Compound	Symmetry	Functional	Result
Au3SbS3	R3c	HSE06	calculated direct band gap 2.32 eV; calculated energy gap including spin-orbit interaction 1.91 eV
CsCl-type HfCo	-	r²SCAN	ρ_calc 12.39 g/cm^3; atomization energy per atom 5.96 eV/atom; DOS at the Fermi level 0.378 per eV per atom
MgTi36InSi16N18	Amm2	r²SCAN	magnetization M 0.00 μ_B/atom
Y2Se3	Fddd	r²SCAN	calculated bandgap 1.74 eV
Na3Cu4O8	P-1	r²SCAN	largest atom-resolved magnetic moment 0.13 μ_B; saturation magnetic polarisation Js 0.07 T; magnitude of the spin polarisation of the Fermi-level density of states 92 %
Na23In(CN2)12	Cm	r²SCAN	EST (hole) 1.22 eV; hole polaron level above the VBM 2.54 eV
SnSi2P3	P4/m	a learned potential, on slabs that it relaxed and DFT didn't	weighted surface energy ⟨γ⟩ from the Wulff construction (slabs optimised with an ML potential, not with DFT) 0.49 J m-2; surface area share of the dominant form in the equilibrium morphology (slabs relaxed by ML potential, not DFT) 72 %; flatness of the Wulff polyhedron based on surface slabs relaxed only with a machine-learned force field 1; elongation of the Wulff construction from slabs optimized with a machine learning interatomic potential but not with DFT 1.96; Wulff shape sphericity (MLIP-relaxed slabs, no DFT relaxation) 0.83
(112) Rh2HfSn surface	I4/mmm	r²SCAN	E_vac − EF 4.21 eV